We ran r²SCAN+rVV10 on double perovskite MgLa2TiO6 (remark: doubtful: it includes the strain energy of another functional's geometry) and found that its formation energy per atom is -3.6 eV/atom.
When intermetallic Ca8LiPd3 [P422, no. 89] is calculated with r²SCAN, the formation energy per atom is -0.4 eV/atom.
When ordered HgSn0.5Si0.5P2 [I-4, no. 82] is calculated with PBEsol, the formation energy per atom is 0.0 eV/atom.
When intermetallic GaRh3 [I4/mmm, no. 139] is calculated with HSE06, the formation energy per atom is -0.5 eV/atom.
We ran PET-OMat-S (machine-learned potential) on Hf2ZrCo3Ni3Ga3 [Imm2, no. 44] and found that its formation energy per atom is -0.5 eV/atom.
When Ag2B [P-3m1] is calculated with HSE06, the formation energy per atom is 0.3 eV/atom.
We ran r²SCAN on intermetallic Fe2Ga3 [P-3m1, no. 164] and found that its formation energy per atom is -0.1 eV/atom.
We ran LDA on Mg3Pt4Zn [I4/mmm] (remark: doubtful: it includes the strain energy of another functional's geometry) and found that its formation energy per atom is -0.8 eV/atom.
When niobium tungsten ruthenium carbide (NbW3RuC5) [P3m1, no. 156] is calculated with PET-OMat-S (machine-learned potential), the formation energy per atom is 0.0 eV/atom.
When intermetallic Pt2CuGa [Fm-3m, no. 225] is calculated with LDA, the formation energy per atom is -0.4 eV/atom.
We ran PBEsol on intermetallic Sc2CuAl [Amm2, no. 38] and found that its formation energy per atom is -0.3 eV/atom.
We ran r²SCAN on Mn2GeS4 [I-42m] (remark: doubtful: it relaxed to a cell whose proportions differ from the given one's by over 8%) and found that its formation energy per atom is -0.8 eV/atom.